* β-trisilicon tetranitride, Pd substituting for Si (Pd_Si), charge -1, spin 3/2, about Cs symmetry, nucleus: N with 2 Si at 1.68 Å and 1 Pd at 2.03 Å, 2.03 Å from the atom with the most spin: r2SCAN on HSE06 geometries (remark: the ground state is unsure; in a test radical the isotropic part was over 25% off the all-electron value) ¹⁴N isotropic hyperfine coupling constant 20.2 MHz, axial part b of the ¹⁴N hyperfine interaction (A∥ = a_iso + 2b) 2.62 MHz
* wurtzite GaN (P63mc), Ag on Ga's site, charge -1, spin 1/2, about C3v symmetry, nucleus: N with 3 Ga at 1.88 to 1.90 Å and 1 Ag at 2.20 Å, 3.53 Å from the atom with the most spin, mean of 3 alike: hybrid DFT (HSE06) ¹⁴N isotropic hyperfine coupling constant 3.79 MHz, axial part b of the ¹⁴N hyperfine interaction (A∥ = a_iso + 2b) 3.31 MHz, ¹⁴N NQCC -1.06 MHz, quadrupole asymmetry parameter 0.51, site spin magnetisation (Voronoi-cell integration) 0.061 electrons, spin-up minus spin-down s occupation in the atom's PAW sphere 0.002 electrons
* BN (F-43m), vanadium (V, which isn't a vacancy) on B's site, charge +1, spin 1/2, about D2d symmetry, nucleus: N with 3 B at 1.55 to 1.57 Å and 1 V at 1.79 Å, 1.79 Å from the atom with the most spin, mean of 4 alike: PBEsol on HSE06 geometries (remark: not a gapped ground state in this method) ¹⁴N isotropic hyperfine coupling constant -3.63 MHz, axial part b of the ¹⁴N hyperfine interaction (A∥ = a_iso + 2b) 0.75 MHz, ¹⁴N NQCC -1.29 MHz, site spin magnetisation (Voronoi-cell integration) 0.006 electrons
* wurtzite aluminium nitride (P63mc, no. 186), Zn substituting for Al neighboring Ti substituting for Al (Zn_Al–Ti_Al), charge +1, spin 1/2, about Cs symmetry, nucleus: N with 3 Al at 1.90 to 1.91 Å and 1 Zn at 2.21 Å, with the most spin: DD-PBE0 on HSE06 geometries ¹⁴N isotropic hyperfine coupling constant 16.2 MHz, axial part b of the ¹⁴N hyperfine interaction (A∥ = a_iso + 2b) 29.0 MHz, ¹⁴N NQCC 5.43 MHz, site spin magnetisation (Voronoi-cell integration) 0.606 electrons
* HfZrO4 (hafnium zirconate) (Pc, no. 7), N substituting for O neighboring Al substituting for Zr (N_O–Al_Zr), polar orthorhombic phase, Hf and Zr in alternate (001) planes, charge +3, spin 1/2, on the O site with 1 Hf and 2 Zr at a mean 2.11 Å, about C1 symmetry, nucleus: N with 2 O at 1.32 to 1.35 Å and 1 Al at 1.94 Å, part of the defect and with the most spin: PBEsol on HSE06 geometries ¹⁴N isotropic hyperfine coupling constant 27.3 MHz, axial part b of the ¹⁴N hyperfine interaction (A∥ = a_iso + 2b) 30.9 MHz, ¹⁴N NQCC 4.74 MHz, site spin magnetisation (Voronoi-cell integration) 0.521 electrons
* zinc-blende GaAs (F-43m), N on As's site next to Si on Ga's site, charge 0, spin 1/2, about Cs symmetry, nucleus: N with 1 Si at 1.83 Å and 3 Ga at 2.14 to 2.16 Å, part of the defect, 1.83 Å from the atom with the most spin: DD-PBE0 on HSE06 geometries (remark: this charge is never the stable one; probably depends on the cell's size) ¹⁴N isotropic hyperfine coupling constant 146 MHz, axial part b of the ¹⁴N hyperfine interaction (A∥ = a_iso + 2b) 0.35 MHz, ¹⁴N NQCC 0.48 MHz, site spin magnetisation (Voronoi-cell integration) 0.061 electrons
* rock-salt magnesium monoxide, N substituting for O neighboring N substituting for O (N_O–N_O), charge +2, spin 1, about D2h symmetry, nucleus: N with 1 N at 1.30 Å and 4 Mg at 2.03 to 2.32 Å, part of the defect and with the most spin, mean of 2 alike: DD-PBE0 on HSE06 geometries ¹⁴N isotropic hyperfine coupling constant 12.8 MHz, axial part b of the ¹⁴N hyperfine interaction (A∥ = a_iso + 2b) -11.8 MHz, ¹⁴N NQCC 1.78 MHz, site spin magnetisation (Voronoi-cell integration) 0.857 electrons
* monoclinic zirconium(IV) oxide, N substituting for O neighboring N substituting for O (N_O–N_O), charge +1, spin 1/2, on the O site with 3 Zr at a mean 2.09 Å and the O site with 3 Zr at a mean 2.09 Å, about C1 symmetry, nucleus: N with 1 N at 1.35 Å and 3 Zr at 2.21 to 2.22 Å, part of the defect, 1.35 Å from the atom with the most spin: DD-PBE0 on HSE06 geometries ¹⁴N isotropic hyperfine coupling constant 2.67 MHz, axial part b of the ¹⁴N hyperfine interaction (A∥ = a_iso + 2b) 13.1 MHz, site spin magnetisation (Voronoi-cell integration) 0.252 electrons
* HfO2 (hafnium(IV) oxide) (Pca21, no. 29), interstitial H neighboring N substituting for O (H_i–N_O), charge -1, spin 1/2, on the O site with 3 Hf at a mean 2.10 Å, about C1 symmetry, nucleus: N with 1 H at 1.02 Å and 3 Hf at 2.09 to 2.24 Å, part of the defect, 3.46 Å from the atom with the most spin: r2SCAN on HSE06 geometries (remark: this charge is never the stable one; the electron may be partly the host's own; in a test radical the isotropic part was over 25% off the all-electron value) ¹⁴N isotropic hyperfine coupling constant -0.08 MHz, axial part b of the ¹⁴N hyperfine interaction (A∥ = a_iso + 2b) 0.13 MHz
* InGaZnO4 (indium gallium zinc oxide) (P2/m, no. 10), interstitial N (N_i), Ga and Zn ordered in rows, charge 0, spin 1/2, about Cs symmetry, nucleus: N with 1 O at 1.34 Å, 1 Ga at 1.91 Å and 1 In at 2.18 Å, part of the defect and with the most spin: PBEsol on HSE06 geometries ¹⁴N isotropic hyperfine coupling constant 19.0 MHz, axial part b of the ¹⁴N hyperfine interaction (A∥ = a_iso + 2b) 34.5 MHz, ¹⁴N NQCC -4.47 MHz, site spin magnetisation (Voronoi-cell integration) 0.686 electrons
* sinoite (disilicon dinitride oxide), P substituting for Si neighboring F substituting for O (P_Si–F_O), charge -1, spin 1/2, about C1 symmetry, nucleus: N with 2 Si at 1.66 to 1.67 Å and 1 P at 2.13 Å, 2.13 Å from the atom with the most spin: hybrid DFT (HSE06) (remark: this charge is never the stable one) ¹⁴N isotropic hyperfine coupling constant 61.9 MHz, axial part b of the ¹⁴N hyperfine interaction (A∥ = a_iso + 2b) 5.43 MHz, ¹⁴N NQCC -1.88 MHz, quadrupole asymmetry parameter 0.55, site spin magnetisation (Voronoi-cell integration) 0.125 electrons, spin-up minus spin-down s occupation in the atom's PAW sphere 0.021 electrons
* germanium-I, monovacancy neighboring N at a substitutional site (V_Ge–N_Ge), at the measured lattice, charge -2, spin 1/2, about Cs symmetry, nucleus: N with 3 Ge at 1.94 to 1.95 Å, part of the defect, 4.18 Å from the atom with the most spin: DD-PBE0 on HSE06 geometries (remark: probably depends on the cell's size; sensitive to the k-mesh) ¹⁴N isotropic hyperfine coupling constant 0.14 MHz, axial part b of the ¹⁴N hyperfine interaction (A∥ = a_iso + 2b) 0.22 MHz, ¹⁴N NQCC -4.48 MHz, site spin magnetisation (Voronoi-cell integration) 0.005 electrons
* theta-aluminum(III) oxide, N substituting for O neighboring Ga substituting for Al (N_O–Ga_Al), charge 0, spin 1/2, on the Al site with 4 O at a mean 1.77 Å and the O site with 3 Al at a mean 1.79 Å, about C1 symmetry, nucleus: N with 2 Al at 1.82 to 1.90 Å and 1 Ga at 1.85 Å, part of the defect and with the most spin: DD-PBE0 on HSE06 geometries ¹⁴N isotropic hyperfine coupling constant 29.0 MHz, axial part b of the ¹⁴N hyperfine interaction (A∥ = a_iso + 2b) 40.9 MHz, ¹⁴N NQCC 5.21 MHz, site spin magnetisation (Voronoi-cell integration) 0.873 electrons